Computed values

With PBEsol, we obtain for W5Ge3 (P63/mcm) a volume of 15.1 Å³/atom.
Calculations on Al5Sb3As2 (I-4m2) with PET-MAD-S 1.6 (machine-learned potential) yield a volume of 26.8 Å³/atom.
Calculations on Zn8S5Se3 (P3m1) (-2% isotropic strain within the (0001) plane) with Stillinger-Weber (force field) yield a volume of 20.5 Å³/atom.
Calculations on Fe2PtNi (P4mm) with PBEsol yield a volume of 12.2 Å³/atom.
With PET-OMAD-S (machine-learned potential), we obtain for LiZn2O3 (C2/c) (uniaxially strained by -2.4% along [010]) a volume of 9.0 Å³/atom.
Calculations on Al2PAs (R3m) with PBE yield a volume of 22.2 Å³/atom.
Calculations on Ba2TiSnO6 (Fm-3m) with r2SCAN yield a volume of 13.5 Å³/atom.
With r2SCAN, we obtain for CdHgZn2S4 (P3m1) (+2% isotropic strain within the (10-10) plane) a volume of 22.9 Å³/atom.